{"compound": "Ba2 Ca1 La1", "space_group": "P4mm, no. 99", "method": "r2SCAN", "formation energy per atom [eV/atom]": 0.1}
{"compound": "Cl8 Cs3 Np1", "space_group": "Cc, no. 9", "method": "r2SCAN+U", "formation energy per atom [eV/atom]": -2.0}
{"compound": "N1 O2 Sc8", "space_group": "P-3m1, no. 164", "method": "r2SCAN", "volume [Å^3/atom]": 19}
{"compound": "Cs3 F8 Re1", "space_group": "P6₃mc, no. 186", "method": "r2SCAN", "size of the spin moment per rhenium atom with spin-orbit interaction included [μB]": 0.95, "total spin magnetic moment with spin-orbit coupling [μB per formula unit]": 1.97}